Crystal & Space group & System & Theory & Remark & Result \\
\hline
wurtzite AlN & P63mc & Os on Al's site, charge +2, spin 1/2, about Cs symmetry, nucleus: Al with 4 N at 1.87 to 1.95 Å, 3.25 Å from the atom with the most spin, mean of 2 alike & HSE & - & e²qQ/h of ²⁷Al 5.53 MHz; EFG asymmetry (V_xx − V_yy)/V_zz 0.31; local spin population from Voronoi analysis 0.006 electrons; integrated s spin density inside the atomic PAW sphere 0.001 electrons; net p-electron spin within the atom's projector augmented-wave sphere 0.004 electrons; d-projected spin magnetization within the atom's PAW sphere 0.001 electrons \\
α-alumina & R-3c & defect pair of a Zn atom occupying an Al lattice site and an Y atom occupying an Al lattice site, charge +2, spin 3/2, about C1 symmetry, nucleus: Al with 6 O at 1.83 to 2.00 Å, 1.91 Å from the atom with the most spin & r²SCAN on HSE06 geometries & the ground state is unsure & e²qQ/h of ²⁷Al -2.78 MHz; local spin population from Voronoi analysis -0.007 electrons \\